Computed values

Q: What does RPBE//r2SCAN+rVV10 give for the reaction O(surface) + 2 HCl(g) → 2 Cl(surface) + H2O(g) on initially clean amorphous HfO<sub>2</sub> with 7.5 O atoms per nm² each replaced by 2 Cl (1.20 nm² cell) (remark: not checked against measurements; a rebuilt layer, which a real surface needn't reach; one patch of a glass that a learned potential made; the slab may be too thin)?
A: The mean energy of reaction for building up this coverage from zero is -0.53 eV and the interval-averaged reaction energy (coverage from 5.0/nm² to the current coverage) is -0.23 eV.